First-principles data

wurtzite AlN (#186), complex of a zirconium-for-aluminum substitution and a germanium-for-aluminum substitution, charge +1, spin 1/2, about Cs symmetry, nucleus: N with 1 Ge at 1.89 Å and 3 Al at 1.91 to 1.93 Å, 5.02 Å from the atom with the most spin by HSE06 (remark: this charge is never the stable one) → principal component of A(¹⁴N) with the smallest absolute value 4.40 MHz, intermediate-magnitude principal value of the ¹⁴N hyperfine tensor 4.41 MHz, largest-magnitude principal component of the nitrogen-14 hyperfine interaction 5.53 MHz, core spin-polarisation contribution to the ¹⁴N Fermi contact term -0.25 MHz
a-SiO2 (free OH termination) + 5.5 HCl(ads)/nm² in a rearranged geometry, reaction HCl(g) → HCl(surface, split or whole), cell area 1.45 nm² by RPBE//r2SCAN+rVV10 (remark: not checked against measurements; a rebuilt layer, which a real surface needn't reach; its edge-sharing tetrahedra may be unusually reactive; one patch of a glass that a learned potential made) → average reaction energy from zero to this coverage -0.50 eV, incremental reaction energy, averaged from 4.1 per nm² up to this coverage -0.18 eV
amorphous Al2O3 on β-Ga2O3(-201), Ga atom (bonded to 4 O at 1.82 to 1.89 Å; 3.3 Å from the defect's centre; 0.5 Å into the amorphous Al2O3 from the interface) at an O vacancy with added 2 H (charge +4; 2.5 Å into the β-Ga2O3 from the interface) in a stack by r2SCAN ΔSCF on HSE06 geometries (remark: atoms' shifts narrowly missed their lab check; one small model of the interface; the glass has partly ordered; includes a wider rearrangement of the stack; atoms move off their sites; the passivant doesn't stay bonded at the defect) → defect-induced shift in the Ga 2p binding energy of the same atom 1.51 eV
rhombohedral LaAlO3 (#167), lanthanum vacancy, total magnetization (μB): 2 for q = -1, 1 for q = -2 by DD-r2SCAN (remark: such values missed their lab check) → 1D effective phonon energy ħΩ, charge -1, -1/-2 CCD 24 meV, relaxation energy in charge state -2, from the equilibrium geometry of charge state -1 1.41 eV, S_HR in charge state -2, from the geometry of charge state -1 45, 1D effective phonon energy ħΩ, charge -2, -1/-2 CCD 27 meV, full width at half maximum of the emission band at 0 K for electron capture at charge -1 0.54 eV
a-CaMgSi2O6, one N2 molecule, at one cell's bottleneck, in a ring of 1 Ca, 1 Mg, 3 Si and 5 O atoms, centred 1.49 Å from the nearest atom of the undisturbed glass, closest contact N to O 2.34 Å by transition-state theory on r2SCAN+rVV10 (remark: not checked against measurements; a learned potential made the glass; bonds of the glass change; a lower path may be missing; uncertain by an order of magnitude or more; a real film may be far more permeable) → base-10 logarithm of the gas permeability of that cell in mol/(m·s·Pa) at 25 °C in the dilute limit -71.7, base-10 logarithm of the gas permeability of that cell in mol/(m·s·Pa) at 200 °C in the dilute limit -51.0, base-10 logarithm of the gas permeability of that cell in mol/(m·s·Pa) at 400 °C in the dilute limit -40.5, base-10 logarithm of the gas permeability of that cell in mol/(m·s·Pa) at 900 °C in the dilute limit -29.8
splitting of surface-bound SiCl4 into adsorbed SiCl3 and one chlorine adatom on the silicon-terminated (112) face of tetragonal MoSi2 precovered with 5.6 iodine atoms per square nanometer, A = 1.24 nm² by rev-vdW-DF2 (remark: this method missed its lab check on clean surfaces' barriers; the barrier may be too high, as the path starts above the reactants' lowest state; the surface itself rearranges; the layer rearranges into a higher form than its reference, and a lower one may exist; the search may have missed a lower arrangement of the layer; it binds differently on the clean surface) → E_TS(covered) − E_TS(clean), both relative to the gas phase 1.42 eV
decomposition of chemisorbed or physisorbed CH2CCHC to surface-bound CHCCHC and H on Al/Ru-terminated RuAl(110) by rev-vdW-DF2 → TS C···H distance (bond cleavage) 1.50 Å, absolute value of the transition-state imaginary frequency, frozen slab 776 cm-1, net Bader charge on the adsorbate in the activated complex -1.44 e, zero-point energy correction to the forward activation energy -0.14 eV
amorphous In-Ga mixed oxide with a molar In-to-Ga ratio of 3:1, O atom (bonded to 4 In at 2.11 to 2.25 Å), defect-free, melt-quenched sample 7 by HSE06 on r2SCAN geometries (remark: such values missed their lab check; a learned potential made the glass) → C_Q(¹⁷O) 3.68 MHz
amorphous In-Zn mixed oxide with a molar In-to-Zn ratio of 2:1, In atom (bonded to 5 O; 3.52 Å from the defect) at an O vacancy holding one H (charge -1; as H on metal; the missing O was bonded to 3 In; nearest metals In at 1.8 Å, In at 2.0 Å, In at 3.0 Å, In at 3.5 Å and Zn at 3.5 Å) by HSE06 on r2SCAN geometries (remark: such values missed their lab check, which had only other elements; a learned potential made the glass; it may ionize in a larger cell; metals trap two of the electrons, and in HSE06 such forms are almost never as stable as charge +1; includes a lasting rearrangement of the glass) → C_Q (e²qQ/h) of ¹¹⁵In -193 MHz
clean Co(0001), ordered monolayer of the phosphonic acid C10H6F17O3P (R-PO(OH)2 → RPO3* + H2, R = 1H,1H,2H,2H-perfluorodecyl), areal density 2.72 nm⁻², 1-molecule supercell by rev-vdW-DF2 → number of tail bonds in the gauche conformation 0 per cell, average number of bonds to the surface 3 per molecule, average distance from the adsorbate's O to the surface Co atoms it is bonded to 1.93 Å
SiH2Cl2 adsorbed on the PF3-precovered Si-terminated Mo3Si(110) surface (3.7 PF3/nm²), A = 1.35 nm² by rev-vdW-DF2 (remark: the layer rearranges into a higher form than its reference, and a lower one may exist; an adsorbed state may be short-lived) → d_min(Si–Mo), adsorbate Si to surface Mo 2.60 Å, shortest bond from adsorbate Si to surface Si 2.72 Å, d_min(H–Mo), adsorbate H to surface Mo 1.80 Å, largest Cl-Si bond length inside the adsorbate 2.11 Å, largest Si-H bond length inside the adsorbate 1.71 Å
gaseous SiH(OMe), name: hydrido(methoxo)silicon by binary-encounter-Bethe (BEB) theory on G0W0 levels//ωB97X-D3(BJ) (remark: not checked against measurements) → rate coefficient for ionization by electron impact (Maxwell–Boltzmann distribution, k_BT_e = 2 eV) 3.6e-16 m³/s, rate coefficient for ionization by electron impact (Maxwell–Boltzmann distribution, k_BT_e = 3 eV) 2.4e-15 m³/s, rate coefficient for ionization by electron impact (Maxwell–Boltzmann distribution, k_BT_e = 5 eV) 1.4e-14 m³/s, rate coefficient for ionization by electron impact (Maxwell–Boltzmann distribution, k_BT_e = 10 eV) 6.6e-14 m³/s
pristine TiN(100), ordered monolayer of the amine C10H6F17N (R-NH2 → RNH2*, R = 1H,1H,2H,2H-perfluorodecyl), areal density 3.2 nm⁻², 2-molecule supercell by r2SCAN+rVV10 on rev-vdW-DF2 geometries (remark: this kind of calculation missed its lab check; such changes were mostly too negative) → work function shift relative to the uncoated surface -0.42 eV
CH3CH2CHCH2 on Ir(100) by rev-vdW-DF2 → d_min(C–Ir), adsorbate C to surface Ir 2.14 Å, length of the longest C-C bond within the adsorbed species 1.52 Å
argutite (GeO2), iron-for-germanium substitution, total magnetization (μB): 3 for q = +1, 2 for q = 0 by DD-r2SCAN (remark: such values missed their lab check) → relaxation energy in charge state +1, from the equilibrium geometry of charge state 0 0.63 eV, S_HR in charge state +1, from the geometry of charge state 0 9.8, 1D effective phonon energy ħΩ, charge +1, +1/0 CCD 49 meV, relaxation energy in charge state 0, from the equilibrium geometry of charge state +1 0.66 eV, S_HR in charge state 0, from the geometry of charge state +1 10, 1D effective phonon energy ħΩ, charge 0, +1/0 CCD 52 meV
amorphous In-Ga-Zn-O (In:Ga:Zn = 1:4:1), Ga atom (bonded to 4 O; 3.98 Å from the defect) at an O vacancy holding one H (charge +1; as H on metal; the missing O was bonded to 1 In, 1 Ga and 1 Zn; nearest metals Ga at 1.9 Å, In at 2.1 Å, Zn at 2.2 Å, Ga at 3.5 Å and Zn at 3.6 Å) by r2SCAN (remark: not checked against measurements; a learned potential made the glass; without the cell's charged background, about 0.2 eV higher per unit of positive charge; with the core hole its sign may differ) → initial-state ΔBE(Ga 1s) vs. the Ga mean in the defect-free film 0.06 eV, Ga 1s binding energy shift in the initial-state approximation, relative to the same atom without the defect 0.24 eV
TiSi2 (#63), interstitial germanium (Ge_{i}) diffusion, cell edges ordered a < c < b by RPBE on r2SCAN geometries (remark: not checked against measurements) → energy barrier for migration parallel to [001] 1.29 eV, barrier to migration parallel to the (010) plane 1.65 eV, E_m (3D) 1.74 eV, transition-state solution energy of Ge, highest saddle, vs. elemental bulk Ge 5.80 eV, ΔE (true interstitial − most stable form, on a host atom's site) 1.18 eV, E_m for the direct interstitial mechanism, solute never residing on a host site 0.81 eV
a shorted capacitor of polar (Pca21) Hf0.5Zr0.5O2 (001) between Ti-ended TiN(111) electrodes, 8 cation planes thick, ordered alloy, rock-salt TiN strained to fit the film, abrupt single-domain model, polarization counted from cubic fluorite, with W in place of all the outermost cations and 1 O added for each outermost cation at its top interface, polarized toward the top interface by r2SCAN+rVV10 (remark: the same calculation in HSE06 missed its lab check; sensitive to spin) → electron SBH at the interface on the tail side of the polarization vector 1.08 eV, Schottky barrier for electrons Φ_Bn (P toward the contact) 2.25 eV, p-type SBH (polarization away from the interface) 3.59 eV, hole barrier height for polarization directed toward the interface 2.42 eV
TiB2 (#191), interstitial osmium (Os_{i}) diffusion by r2SCAN (remark: not checked against measurements; may not be converged with the cell's size) → transition-state solution energy of Os, highest saddle, vs. elemental bulk Os 12.85 eV
rutile (TiO2), nickel-for-titanium substitution, total magnetization (μB): 0 for q = 0, 1 for q = -1 by DD-r2SCAN (remark: the same atoms are lower as another defect; the spin is unsure; a lower electronic state was found; depends on the cell's size; such barriers missed their lab check, and real ones can be far lower) → Marcus barrier for electron capture in charge state 0 0.90 eV
ferroelectric orthorhombic HfO2, carbon-for-oxygen substitution, charge +1, at a 4-fold site of O, C1 symmetry, local vibrational mode: the only one, mainly a stretch of O-C by PBEsol at r2SCAN's lattice (remark: its lab check passed, but had no case like this) → harmonic vibrational frequency 941 cm-1
solid Zr(C16H29Si)(C7H7) (C16H29Si has SMILES Cc1c(C(C)C)c(C(C)C)c(C)[c-]1[Si](C)(C)C, C7H7 has SMILES C1=CC=C[CH-]C=C1), molecular crystal, space group Cmce, 4 formula units per primitive cell by r2SCAN+rVV10//rev-vdW-DF2 (remark: the same calculation in rev-vdW-DF2 missed its lab check on differences between like compounds) → sublimation energy at 0 K without ZPE 145.4 kJ mol⁻¹, ΔH_subl at 298 K (est., static energy less 2RT) 140.4 kJ mol⁻¹
GeO2 on (001)-oriented Ge, O vacancy (charge 0; 0.1 Å into the amorphous GeO2 from the interface; nearest its centre are Ge at 1.4 Å, Ge at 1.5 Å and O at 2.2 Å) in a stack by PBEsol on HSE06 geometries (remark: atoms' shifts narrowly missed their lab check; one small model of the interface) → change in initial-state Ge 2p binding energy caused by the defect at one atom 4.3 Å from its centre -0.03 eV, defect-induced chemical shift of the germanium 2p binding energy (initial state, one atom, lower-valued of 2 environments at 4.4 Å from the defect centre) -0.12 eV, initial-state ΔBE(Ge 2p) due to the defect (single atom, higher ΔBE of 2 site types 4.4 Å from defect center) -0.06 eV
β-Si3N4(10-10) with a mixed termination of 4.5 NH2 nm⁻² and 4.5 NH nm⁻², etch step (*N)3Si(OH) + H2O(g) → (*N)2Si(OH)2 + *NH (H2O breaking the Si-N back bond, with a neighbouring group of the surface as the proton's relay), in-plane cell area of 1.32 nm² by HSE06-D3(BJ)//r2SCAN+rVV10 with a CCSD(T) cluster correction (remark: r2SCAN+rVV10 missed its lab check on barriers) → activation energy from the adsorbed state 3.01 eV, ΔE_TS vs. isolated reactants 2.43 eV, reverse activation barrier 2.57 eV
As_Se in free-standing monolayer 1T-SnSe2 by dielectric-dependent range-separated hybrid r2SCAN (remark: the defect holds the carrier little better than the perfect sheet does; the same atoms are lower as another defect; such values missed their lab check) → (+2/+1) defect level above the top of the valence band 0.07 eV, (+2/+1) defect level below the bottom of the conduction band 2.30 eV, ε(+2/+1) − E_vac -6.98 eV
ordered Hf0.5Zr0.5O2 (#7), complex of an oxygen vacancy and a magnesium-for-hafnium substitution, at an O site coordinated by 2 Hf and 1 Zr (mean distance 2.11 Å), magnetic moment 1 μB in charge state +1 and 0 μB in charge state 0 by DD-r2SCAN (remark: one charge is never the lowest (negative U); the host itself traps this carrier about as well) → (+1/0) defect level above the top of the valence band 1.14 eV, donor ionization energy (+1/0) 5.19 eV
diamond (C), manganese at a substitutional site, charge state 0, S = 1/2, approximately D_2d symmetry by PBEsol on HSE06 geometries → total carbon spin population 0.04 electrons, total manganese spin population 0.96 electrons
Ge(110), with one H on each top Ge atom, etch step (*Ge)(*GeH)2Ge• + SF4(g) → (*Ge)(*GeH)2GeF + SF3(g) (the dangling bond taking F from SF4), 1.36 nm² cell by r2SCAN+rVV10 (remark: this method missed its lab check on barriers; semilocal DFT tends to lower or remove radicals' barriers) → activation energy from the adsorbed state 0.42 eV, ΔE_TS vs. isolated reactants -0.02 eV, transition-state energy relative to the adsorbed products 1.10 eV, overall reaction barrier, taken as the greatest climb from any state to a later one on the energy profile including desorption 0.42 eV
pristine (110) facet of InP, reaction As(CH3)3(g) → As(CH3)2* + CH3* (dissociative adsorption; As(CH3)2 goes to the P atom and CH3 to the In atom) at two bonded surface atoms (bare In and bare P), simulation cell of area 1.47 nm² by HSE06-D3(BJ)//r2SCAN+rVV10 (remark: its k-points omit Γ, so the gap may be too wide) → theoretical E_gap (thin slab, incl. surface states, before reaction) 2.37 eV, vacuum-referenced highest occupied level of the unreacted slab -5.83 eV, slab LUMO energy relative to vacuum before the reaction step -3.46 eV, theoretical transition-state bandgap of the thin slab with surface states included 1.49 eV, theoretical HOMO–LUMO gap of the thin slab with adsorbed reaction products (including surface states) 2.44 eV
alpha-Al2O3, complex of a silicon-for-aluminum substitution and a hafnium-for-aluminum substitution, charge -1, spin 1/2, about C3 symmetry, nucleus: Al with 6 O at 1.84 to 1.99 Å, 3.23 Å from the atom with the most spin, mean of 3 alike by PBEsol on HSE06 geometries (remark: this charge is never the stable one) → quadrupole coupling constant C_Q(²⁷Al) -3.27 MHz, ∫(ρ↑ − ρ↓) dV over the atom's Voronoi cell -0.001 electrons
anion-site S-doped P21/c monoclinic HfO2 at 6.25% of anion sites, no applied stress or strain, modeled with a Hf32O60S4 cell by PBEsol (remark: not checked against measurements) → theoretical band gap (counting any defect levels) 2.48 eV
Lu2Ni2In (#65), (110)-oriented top face, current direction [001], single-crystalline, specularity p = 0, a axis shorter than b by r2SCAN + a Boltzmann size-effect model (remark: not checked against measurements; its bulk resistivity comes from a calculation that missed its lab check) → thin-film resistivity at 295 K and 5 nm thickness 17.7 uOhm cm, thin-film resistivity at 295 K and 10 nm thickness 15.2 uOhm cm, thin-film resistivity at 295 K and 20 nm thickness 13.7 uOhm cm